Computed values

gaseous NiH(EtCp)
functional: ωB97X-D3(BJ)
total dipole moment: 1.80 D

gaseous AlH2(NEtMe), name: (ethylmethylamido)dihydridoaluminium
functional: ωB97M-V without VV10//ωB97X-D3(BJ)
permanent dipole moment: 1.05 D

isolated neutral Nb–Tl atom pair, lowest state identified, negative values mean the thallium end is negative
functional: scalar-relativistic r2SCAN
μ(R = 2.4 Å): -0.91 D
μ(R = 2.6 Å): -0.79 D

gaseous SnCl2Br, name: bromodichlorotin
functional: ωB97M-V without VV10//ωB97X-D3(BJ)
permanent dipole moment: 1.93 D